Computed values

Calculations on trigonal Ti2SSeTe2 (space group P3m1, #156) with BEEF-vdW yield a N(E) within ~0.2 eV of EF of 0.485 states/eV per atom. Calculations on cubic MgNbZn2 (space group Fm-3m, #225) with DFT (LDA) yield a N(E) within ~0.2 eV of EF of 0.927 states/eV per atom and a ⟨vF⟩ of 2.954 10⁵ m/s. With AM05, we obtain for CaMgRh2N2 (space group P4/mmm) a N(E) within ~0.2 eV of EF of 0.469 states/eV per atom. Calculations on Sr2SnPbSi (space group Pm) (+2.4% biaxial strain in the (010) plane) with DFT-r2SCAN yield a N(E) within ~0.2 eV of EF of 0.430 states/eV per atom, an E_strained − E_unstrained of 9.751 meV/atom and an average of the two in-plane principal stresses (tension taken as positive) of 1.852 GPa. Calculations on Cu3Au-type NbIr3 with DFT-HSE06 yield a N(E) within ~0.2 eV of EF of 0.237 states/eV per atom and a ⟨vF⟩ of 8.210 10⁵ m/s. With DFT-HSE06, we obtain for tetragonal PtCu2In (space group I-4m2, #119) a N(E) within ~0.2 eV of EF of 0.271 states/eV per atom and a ⟨vF⟩ of 10.47 10⁵ m/s. With optB88-vdW, we obtain for Hf4AuN2S (space group P-6m2) a N(E) within ~0.2 eV of EF of 0.409 states/eV per atom. With v2-sregTM, we obtain for AuPbBi (space group P3m1) (on the lattice of AuSnBi) a N(E) within ~0.2 eV of EF of 0.468 states/eV per atom and a ⟨vF⟩ of 10.83 10⁵ m/s. With rMS-RPBEl, we obtain for orthorhombic Ca2Au3Si (space group Pmm2, #25) a N(E) within ~0.2 eV of EF of 0.385 states/eV per atom. With DFT-PBEsol, we obtain for cubic ZrV4Mo (space group F-43m, #216) (remark: doubtful: the average over energy may be far from the value at the Fermi level itself, and can even change the other way) a N(E) within ~0.2 eV of EF of 1.415 states/eV per atom. Calculations on orthorhombic LaRhPdAu (space group Pmmm, #47) with DFT-PBEsol yield a N(E) within ~0.2 eV of EF of 0.430 states/eV per atom, a ⟨vF⟩ of 4.999 10⁵ m/s, a GH of 51.98 GPa, a VRH Young's modulus of 138.5 GPa, a Drude ħω_p (rms average over x, y and z) of 4.463 eV and a direction-averaged ρλ of 15.25 10⁻¹⁶ Ω m². With rVV10, we obtain for tetragonal Mg2LaPt2 (space group I4/mmm, #139) a N(E) within ~0.2 eV of EF of 0.453 states/eV per atom.